DFT results

Compound, Case, Functional, Remark, Share of the named motion in the band [%]
α-cristobalite SiO2(101) with 4.9 single silanols per nm², "band of the antisymmetric deformation of CH3 bonded to Hf (mixed with the bend of CH bonded to two C and Hf; 2 modes per cell) at the reacting site after the step O-H* + Hf(MeCp)2Me(OMe) → O-Hf(MeCp)Me(OMe)* + MeCpH, 1.6 nm² cell", r2SCAN+rVV10, the product may have lower forms, 64